First-principles data

formula & space group & case & method & calculated direct band gap [eV] \\
\hline
CuAgCl2 & P-4m2 & at 4 GPa & DFT (PBEsol) & 0.325 \\